| compound | symmetry | case | method | remark | result |
|---|---|---|---|---|---|
| monoclinic AlPd2Ni3 | C2/m, no. 12 | - | PET-OMat-S (machine-learned potential) | - | lowest optical phonon at the zone centre (negative if imaginary) 103.2 cm⁻¹ |
| TiMoIrO9 | P4mm | - | SevenNet-l3i5 (machine-learned potential) | - | lowest optical phonon at the zone centre (negative if imaginary) -203.0 cm⁻¹ |
| tetragonal ordered TiCuGe0.5Si0.5Sb | P-4m2, no. 115 | - | PBEsol | - | lowest optical phonon at the zone centre (negative if imaginary) 84.32 cm⁻¹ |
| Pb2LaNbO6 | C2/m | - | PBEsol | - | lowest optical phonon at the zone centre (negative if imaginary) -70.80 cm⁻¹ |
| cubic Zn8IrCu3 | Pm-3m, no. 221 | - | PET-OMat-S (machine-learned potential) | - | lowest optical phonon at the zone centre (negative if imaginary) 49.55 cm⁻¹ |
| AgZnBi | C2/m | - | PBEsol | - | lowest optical phonon at the zone centre (negative if imaginary) 45.79 cm⁻¹ |
| rhombohedral Ag3Na3As2 | R-3m, no. 166 | - | PBEsol | - | lowest optical phonon at the zone centre (negative if imaginary) 51.65 cm⁻¹; onset of strong absorption (10 per μm) 1.128 eV; reflectance at 589 nm 45.04 %; refractive index at 589 nm 3.987; extinction coefficient at 589 nm 2.037; refractive index at 193 nm 0.967 |
| tetragonal GaHgRh2 | P4_2/mmc, no. 131 | - | SevenNet-0 (machine-learned potential) | - | lowest optical phonon at the zone centre (negative if imaginary) 26.90 cm⁻¹ |
| hexagonal GaB5N4P2 | P-6m2, no. 187 | - | GFN1-xTB (tight binding) | - | lowest optical phonon at the zone centre (negative if imaginary) -462.1 cm⁻¹ |
| cubic AuLaO3 | Pm-3m, no. 221 | - | PBEsol | - | lowest optical phonon at the zone centre (negative if imaginary) -140.5 cm⁻¹ |
| Ti3Mo13 | Amm2 | - | MACE-MPA-0 (machine-learned potential) | - | lowest optical phonon at the zone centre (negative if imaginary) 140.5 cm⁻¹ |
| In4P3As | R3m | - | r²SCAN | - | lowest optical phonon at the zone centre (negative if imaginary) 40.59 cm⁻¹ |
| cubic PbAlNi | F-43m, no. 216 | - | MACE-MPA-0 (machine-learned potential) | - | lowest optical phonon at the zone centre (negative if imaginary) 163.4 cm⁻¹ |
| triclinic C6H10ClNO2 | P-1, no. 2 | - | rVV10 | - | lowest optical phonon at the zone centre (negative if imaginary) 52.63 cm⁻¹ |
| orthorhombic VGaSe4 | Pnc2, no. 30 | - | PBEsol | - | lowest optical phonon at the zone centre (negative if imaginary) 46.16 cm⁻¹ |
| tetragonal GaCo4Mg3 | P4/mmm, no. 123 | - | MACE-MPA-0 (machine-learned potential) | - | lowest optical phonon at the zone centre (negative if imaginary) 88.67 cm⁻¹ |
| tetragonal Al2Li5Ca2 | P4/mmm, no. 123 | - | PET-OMAD-S (machine-learned potential) | - | lowest optical phonon at the zone centre (negative if imaginary) 54.36 cm⁻¹ |
| cubic GaAu2Mg | Fm-3m, no. 225 | - | PET-OMat-S (machine-learned potential) | - | lowest optical phonon at the zone centre (negative if imaginary) 62.00 cm⁻¹ |
| LiAlS2 | I-42d | - | r²SCAN | - | lowest optical phonon at the zone centre (negative if imaginary) 138.3 cm⁻¹ |
| orthorhombic PdHf2C | Cmcm, no. 63 | - | SevenNet-l3i5 (machine-learned potential) | - | lowest optical phonon at the zone centre (negative if imaginary) 31.16 cm⁻¹ |
| AgRbK2Cl4 | P2/m | - | PET-MAD-S 1.6 (machine-learned potential) | - | lowest optical phonon at the zone centre (negative if imaginary) -30.53 cm⁻¹ |
| K2NaUBr6 | Fm-3m | - | PBEsol | - | lowest optical phonon at the zone centre (negative if imaginary) -47.22 cm⁻¹ |
| cubic Pd3PuC | Pm-3m, no. 221 | - | HSE06 | doubtful | lowest optical phonon at the zone centre (negative if imaginary) -29.01 cm⁻¹ |
| NiSn2P3 | Cm | - | PET-OMat-S (machine-learned potential) | - | lowest optical phonon at the zone centre (negative if imaginary) 50.58 cm⁻¹ |
| Sr4CaS5 | I4/mmm | - | PET-OMat-S (machine-learned potential) | - | lowest optical phonon at the zone centre (negative if imaginary) 53.97 cm⁻¹ |
| trigonal ordered Hf0.5Zr0.5Co2 | P-3m1, no. 164 | - | PBEsol | - | lowest optical phonon at the zone centre (negative if imaginary) 77.81 cm⁻¹ |
| BaCa3S4 | Cmmm | - | PBEsol | - | lowest optical phonon at the zone centre (negative if imaginary) 88.81 cm⁻¹ |
| tetragonal Ni4Ti3 | I4/mmm, no. 139 | - | EAM (force field) | doubtful: it relaxed to a cell whose proportions differ from the given one's by over 8% | lowest optical phonon at the zone centre (negative if imaginary) 101.7 cm⁻¹ |
| TiCrC | R3m | - | SevenNet-l3i5 (machine-learned potential) | - | lowest optical phonon at the zone centre (negative if imaginary) 161.2 cm⁻¹ |
| orthoenstatite-type MgGeO3 | - | -2.25% biaxial strain in (001), no Poisson relaxation | HSE06 | - | lowest optical phonon at the zone centre (negative if imaginary) 57.59 cm⁻¹ |
| orthorhombic C10H6As4Se4 | Fmmm, no. 69 | - | rVV10 | - | lowest optical phonon at the zone centre (negative if imaginary) -49.73 cm⁻¹ |
| Ag2HgSnSTe3 | Cc | - | N12 | - | lowest optical phonon at the zone centre (negative if imaginary) 23.25 cm⁻¹ |